ordered In0.5Ga0.5Se0.375S0.125Te0.5, isolated sheet by DFT-PBE (remark: doubtful: the cell and its end members may not have kept one structure) → mixing energy relative to isostructural InGaSeTe and InGaSTe sheets -0.454 meV per atom